Task: estimate the PET-OMat-S (machine-learned potential) result for NOV4 [I4_1md, No. 109].
Answer: bulk modulus 118 GPa

Task: estimate the HSE06 hybrid DFT result for rock-salt PSc.
Answer: density of states within about 0.2 eV of the Fermi level 0.076 states/eV per atom

Task: estimate the r2SCAN meta-GGA result for Hf3O10Si2 [R-3m, No. 166].
Answer: density 8.726 g/cm³, mean distance to the nearest neighbour 1.964 Å, lattice constant a 3.538 Å, lattice constant c 39.59 Å and mean distance from the Si site to its 8 nearest neighbours 2.015 Å

Task: estimate the SevenNet-l3i5 (machine-learned potential) result for CoFe2Mn4Ni3Pd2 [I4mm, No. 107].
Answer: formation energy -0.06 eV per atom

Q: What does r2SCAN meta-GGA give for KGeVCl6 [C2] (spins up-up-down-down) (remark: doubtful)?
A: The energy relative to the parallel start is 72.46 meV per V atom.

Q: What does vdW-DF3-opt1 give for SnSeTe [I212121] (remark: doubtful: it relaxed to a cell whose proportions differ from the given one's by over 8%)?
A: The volume is 33.5 Å³ per atom.

Q: What does HSE06 hybrid DFT give for As3Ga7N2P2 [Cm, No. 8]?
A: The theoretical band gap is 1.04 eV.

Task: estimate the PET-OMAD-S (machine-learned potential) result for Ba2CaN2 [I4/mmm] (remark: without LO-TO splitting).
Answer: highest zone-center phonon 434 cm⁻¹